YRh5In4 (P4/mmm) | r2SCAN | absorption cross section per unit volume of a small sphere in water from 400 to 700 nm 19 μm²/μm³ | absorption cross section per unit volume of a small sphere in water from 700 to 1350 nm 6.9 μm²/μm³
orthorhombic AuLaSr (Cmcm) | r2SCAN | absorption cross section per unit volume of a small sphere in water from 400 to 700 nm 33 μm²/μm³ | absorption cross section per unit volume of a small sphere in water from 700 to 1350 nm 5.3 μm²/μm³
tetragonal ordered CsYbAs0.5P0.5 (P4mm) | r2SCAN+rVV10 | absorption cross section per unit volume of a small sphere in water from 400 to 700 nm 4.6 μm²/μm³ | absorption cross section per unit volume of a small sphere in water from 700 to 1350 nm 6.2 μm²/μm³
tetragonal IrMg2Rh2Zn5 (P4/mbm) | r2SCAN | absorption cross section per unit volume of a small sphere in water from 400 to 700 nm 16 μm²/μm³ | absorption cross section per unit volume of a small sphere in water from 700 to 1350 nm 8.1 μm²/μm³